Computed values

- OH-terminated α-cristobalite SiO2(101) with 4.9 single Si-OH groups per nm², band of the Si-O stretch of OH bonded to Si (mixed with the bend of OH bonded to Si; motion of the slab's own bonds; 6 modes per cell) at the reacting site before the step O-H* + SiMe3(NEt2) → O-SiMe2(NEt2)* + CH4, 1.6 nm² cell: PBEsol (remark: such values missed their lab check in r2SCAN+rVV10) intensity-weighted band centre (harmonic) 906 cm^-1
- otherwise hydrogen-terminated Si(110) surface, band of the Ge-H stretch of GeH3 bonded to Si (4 modes per cell) at the reacting site after the step Ge2H6(g) → GeH3* + GeH3* (at two top atoms that face each other across a trough (bare Si and bare Si)), 1.3 nm² cell: rev-vdW-DF2 (remark: the product may have lower forms) intensity-weighted band centre (harmonic) 2051 cm^-1
- (-111) facet of monoclinic HfO2 hydroxylated to 2.3 terminal and 2.3 bridging OH sites per nm², band of the O-H stretch of OH bonded to two Hf (2 modes per cell) at the reacting site before the step O-H* + RuCp2 → O-Ru(C5H5)* + CpH, 1.3 nm² cell: rev-vdW-DF2 (remark: such values missed their lab check in r2SCAN+rVV10) intensity-weighted band centre (harmonic) 3634 cm^-1
- Ru(0001) (clean), band of the bend of CH bonded to two C, Pt and Ru (the 6th highest in wavenumber of 8 such; one mode per cell) at the reacting site after the step Pt(MeCp)Me3 → C9H15Pt* + H* (Pt(MeCp)Me3 dissociates at a C-H bond of the ring's methyl), 1.0 nm² cell: rev-vdW-DF2 (remark: such values missed their lab check in r2SCAN+rVV10; the product may have lower forms) wave number (harmonic) 842 cm^-1
- (0001)-oriented β-Si3N4 with 6.0 NH2 and 6.0 NH surface species per nm², band of the wag of NH2 bonded to Hf and Si (mixed with the twist of NH2 bonded to Hf and Si; the higher in wavenumber of 2 such; one mode per cell) at the reacting site before the step N-HfCl2(NH2)* + NH3 → N-HfCl(NH2)2* + HCl (earlier: HfCl4 binds at N-H and loses Cl as HCl, then NH3 replaces the grafted group's Cl with NH2, releasing HCl), 1.5 nm² cell: rev-vdW-DF2 (remark: such values missed their lab check in r2SCAN+rVV10) wave number (harmonic) 996 cm^-1
- amorphous InGaZnO4 with 6.9 OH/nm², band of the O-H stretch of hydrogen-bonded OH bonded to Mo (one mode per cell) at the reacting site after the step O-MoO2Cl* + H2O → O-MoO2(OH)* + HCl (earlier: MoO2Cl2 binds at O-H and loses Cl as HCl), 1.2 nm² cell: PBEsol (remark: such values missed their lab check in r2SCAN+rVV10; one small patch, and a learned potential made the glass; the product may have lower forms) wave number (harmonic) 1202 cm^-1